Computed values

Task: estimate the r²SCAN+D3(BJ) result for a sheet of indium telluride (InTe) (P6₃/mmc) (2 layers).
Answer: hole effective mass (harmonic mean over directions) 1.901 m₀

Q: What does r2SCAN give for Sr₃Si₆N₂O₁₂ (P3̄)?
A: The hole effective mass (harmonic mean over directions) is 2.156 m₀.

Q: What does LDA give for In2BrI (Amm2)?
A: The hole effective mass (harmonic mean over directions) is 0.217 m₀, the polycrystalline shear modulus in the Voigt-Reuss-Hill approximation is 10.87 GPa, the isotropic Young's modulus in the Voigt–Reuss–Hill (VRH) scheme is 28.54 GPa and the ν (Hill average) is 0.312.

Q: What does GLLB-SC give for SnPtS₃Se (Pm)?
A: The hole effective mass (harmonic mean over directions) is 0.432 m₀.